1. Ag2TaNiSe4 (P-42m): DFT (r2SCAN) (remark: the magnetic order is undecided) largest atomic magnetic moment 0.83 μB, net magnetization 0.05 T, E(lowest non-FM order) − E(FM) 0.0 meV per magnetic atom